DFT results

Q: What does DFT-r2SCAN give for Rb2Ca2UO6 (rubidium calcium uranium oxide) (No. 12)?
A: The mean Bader charge (Rb) is 0.85 e, the mean Bader charge (Ca) is 1.57 e, the mean Bader charge (U) is 2.90 e and the mean Bader charge (O) is -1.29 e.

Q: What does DFT-r2SCAN give for MgIrSb (magnesium iridium antimonide) (No. 62)?
A: The mean Bader charge (Mg) is 1.62 e, the mean Bader charge (Ir) is -1.78 e and the mean Bader charge (Sb) is 0.17 e.

Task: estimate the DFT-r2SCAN result for Sr2Zn5Ge3 (P4mm).
Answer: mean Bader charge (Sr) 1.38 e, mean Bader charge (Zn) -0.02 e and mean Bader charge (Ge) -0.88 e

Q: What does r²SCAN+rVV10 give for Ca4La2Bi3O2 (I4/mmm)?
A: The mean Bader charge (Ca) is 1.41 e, the mean Bader charge (La) is 1.56 e, the mean Bader charge (Bi) is -1.93 e and the mean Bader charge (O) is -1.49 e.

Q: What does DFT-r2SCAN give for the Hf-Zr-Co compound HfZr8Co2 (No. 2)?
A: The mean Bader charge (Hf) is 0.08 e, the mean Bader charge (Zr) is 0.51 e and the mean Bader charge (Co) is -2.09 e.

Task: estimate the DFT-r2SCAN result for Sr2HgNpO6 (C2/m).
Answer: mean Bader charge (Sr) 1.64 e, mean Bader charge (Hg) 1.08 e, mean Bader charge (Np) 2.73 e and mean Bader charge (O) -1.18 e

Task: estimate the DFT-r2SCAN result for the Y-Rh-In compound Y2Rh4In3 (No. 64).
Answer: mean Bader charge (Y) 1.69 e, mean Bader charge (Rh) -1.04 e and mean Bader charge (In) 0.26 e

Q: What does DFT-r2SCAN give for Cr7C3 (chromium carbide) (No. 62)?
A: The mean Bader charge (Cr) is 0.70 e and the mean Bader charge (C) is -1.62 e.

Task: estimate the DFT-r2SCAN result for LaGe (Cmcm).
Answer: mean Bader charge (La) 1.24 e and mean Bader charge (Ge) -1.24 e

Q: What does DFT-r2SCAN give for the Ca-Pd-Al compound CaPd2Al9 (No. 141)?
A: The mean Bader charge (Ca) is 1.37 e, the mean Bader charge (Pd) is -3.10 e and the mean Bader charge (Al) is 0.54 e.

Task: estimate the DFT-r2SCAN result for Pd5Ga2Al (Pbam).
Answer: mean Bader charge (Pd) -0.64 e, mean Bader charge (Ga) 0.63 e and mean Bader charge (Al) 1.96 e

Q: What does DFT-r2SCAN give for the Pt-Cu-Au compound Pt2Cu3Au3 (No. 71)?
A: The mean Bader charge (Pt) is -0.24 e, the mean Bader charge (Cu) is 0.40 e and the mean Bader charge (Au) is -0.25 e.

Task: estimate the DFT-r2SCAN result for the Y-Mg-Ni compound Y6MgNi2 (No. 71).
Answer: mean Bader charge (Y) 0.95 e, mean Bader charge (Mg) -1.39 e and mean Bader charge (Ni) -2.16 e

Q: What does r²SCAN+rVV10 give for Sr6AsP3 (No. 14)?
A: The mean Bader charge (Sr) is 1.40 e, the mean Bader charge (As) is -2.08 e and the mean Bader charge (P) is -2.10 e.

Q: What does r²SCAN+U give for AcNiRuO6 (actinium nickel ruthenium oxide) (No. 149)?
A: The mean Bader charge (Ni) is 1.57 e, the mean Bader charge (Ac) is 2.42 e, the mean Bader charge (Ru) is 2.14 e and the mean Bader charge (O) is -1.02 e.

Q: What does DFT-r2SCAN give for Ac2PaPuN6 (P21/c)?
A: The mean Bader charge (Ac) is 2.11 e, the mean Bader charge (Pa) is 2.52 e, the mean Bader charge (Pu) is 2.24 e and the mean Bader charge (N) is -1.50 e.

Task: estimate the DFT-r2SCAN result for the Zr-Ir-Zn-Al compound ZrIrZnAl (No. 216).
Answer: mean Bader charge (Zr) 1.55 e, mean Bader charge (Ir) -2.85 e, mean Bader charge (Zn) -0.25 e and mean Bader charge (Al) 1.55 e

Task: estimate the DFT-r2SCAN result for Mg(BH4)2 (No. 22).
Answer: mean Bader charge (Mg) 1.73 e, mean Bader charge (B) 1.78 e and mean Bader charge (H) -0.66 e

Q: What does r²SCAN+rVV10 give for Rb2SrUS4 (rubidium strontium uranium sulfide) (No. 10)?
A: The mean Bader charge (Rb) is 0.80 e, the mean Bader charge (Sr) is 1.52 e, the mean Bader charge (U) is 2.13 e and the mean Bader charge (S) is -1.31 e.

Q: What does r²SCAN+rVV10 give for FrNa2PS4 (No. 121)?
A: The mean Bader charge (Fr) is 0.80 e, the mean Bader charge (Na) is 0.86 e, the mean Bader charge (P) is 1.61 e and the mean Bader charge (S) is -1.03 e.

Q: What does DFT-r2SCAN give for the Ti-Pt compound TiPt5 (No. 65)?
A: The mean Bader charge (Ti) is 1.71 e and the mean Bader charge (Pt) is -0.34 e.

Q: What does DFT-r2SCAN give for the Y-Ag-Zn compound YAgZn (No. 12)?
A: The mean Bader charge (Y) is 1.66 e, the mean Bader charge (Ag) is -1.07 e and the mean Bader charge (Zn) is -0.60 e.

Q: What does DFT-r2SCAN give for Ca2PtSi2 (C2/m)?
A: The mean Bader charge (Ca) is 1.37 e, the mean Bader charge (Pt) is -1.63 e and the mean Bader charge (Si) is -0.55 e.

Task: estimate the DFT-r2SCAN result for Ta5Ru (C2/m).
Answer: mean Bader charge (Ta) 0.27 e and mean Bader charge (Ru) -1.34 e

Task: estimate the DFT-r2SCAN result for PdSeO3 (No. 62).
Answer: mean Bader charge (Pd) 0.99 e, mean Bader charge (Se) 2.07 e and mean Bader charge (O) -1.02 e

Task: estimate the DFT-r2SCAN result for Li4GaIrO6 (lithium gallium iridium oxide) (No. 5).
Answer: mean Bader charge (Li) 0.90 e, mean Bader charge (Ga) 1.95 e, mean Bader charge (Ir) 1.98 e and mean Bader charge (O) -1.26 e

Task: estimate the DFT-r2SCAN result for SrMgPt2Ge2 (P-3m1).
Answer: mean Bader charge (Sr) 1.45 e, mean Bader charge (Mg) 1.64 e, mean Bader charge (Pt) -1.49 e and mean Bader charge (Ge) -0.06 e

Q: What does DFT-r2SCAN give for La6Ti3O5Se9 (No. 12)?
A: The mean Bader charge (La) is 1.97 e, the mean Bader charge (Ti) is 1.82 e, the mean Bader charge (O) is -1.31 e and the mean Bader charge (Se) is -1.19 e.

Q: What does DFT-r2SCAN give for Rb2(AsF6)Br (No. 12)?
A: The mean Bader charge (Rb) is 0.91 e, the mean Bader charge (As) is 3.26 e, the mean Bader charge (Br) is -0.83 e and the mean Bader charge (F) is -0.71 e.

Task: estimate the DFT-r2SCAN result for the Ba-Sr-Ga compound BaSr2Ga (No. 139).
Answer: mean Bader charge (Ba) 0.89 e, mean Bader charge (Sr) 0.44 e and mean Bader charge (Ga) -1.77 e

Task: estimate the DFT-r2SCAN result for the Mg-Zr-Ga compound Mg3Zr2Ga3 (No. 47).
Answer: mean Bader charge (Mg) 1.22 e, mean Bader charge (Zr) 0.63 e and mean Bader charge (Ga) -1.64 e

Task: estimate the DFT-r2SCAN result for CaY4Mg5 (P4/mmm).
Answer: mean Bader charge (Ca) 1.21 e, mean Bader charge (Y) 0.98 e and mean Bader charge (Mg) -1.03 e